First-principles data

Hf<sub>2</sub>ZrTiS<sub>8</sub> in P3m1, neutral sulfur monovacancy (site 1 of 8), pure-element reservoirs, 36-atom supercell by MACE-MPA-0+D3(BJ) (machine-learned potential) → E<sub>form</sub> 2.95 eV
monoclinic V<sub>6</sub>C<sub>5</sub> in C2/m, neutral carbon monovacancy (site 3 of 3), 33-atom simulation cell, C-rich chemical potentials by MACE-MPA-0 (machine-learned potential) → E<sub>form</sub> 1.12 eV
ScBi3Sb2Te9 in P3m1, neutral Sb-on-Bi antisite (site 3 of 3), 45-atom cell, from the pure elements by HSE06+D3(BJ) (remark: doubtful: it includes the strain energy of another functional's geometry) → E<sub>form</sub> 0.38 eV
InAl<sub>2</sub>BN<sub>4</sub> in P-42m, neutral aluminum monovacancy, pure-element reservoirs, 64-atom supercell by PET-OMat-S+D3(BJ) (machine-learned potential) → E<sub>form</sub> 7.18 eV
Cd<sub>6</sub>S<sub>2</sub>Se<sub>3</sub>Te in P3m1, neutral native selenium interstitial, pure-element reservoirs, 48-atom supercell by HSE06 hybrid DFT (remark: doubtful: it includes the strain energy of another functional's geometry) → E<sub>form</sub> 1.64 eV
V2MoCr in P4/mmm, neutral Cr vacancy, 32-atom cell, from the pure elements by DFT (PBEsol) → E<sub>form</sub> 3.19 eV
Y<sub>2</sub>VAsO<sub>8</sub> in I-4m2, neutral native oxygen interstitial, pure-element reservoirs, 36-atom supercell by vdW-DF-cx (remark: doubtful: it includes the strain energy of another functional's geometry) → E<sub>form</sub> 0.92 eV
YbBi<sub>2</sub>O<sub>4</sub>I in P4/mmm, neutral oxygen monovacancy, pure-element reservoirs, 32-atom supercell by MACE-MPA-0 (machine-learned potential) → E<sub>form</sub> -0.14 eV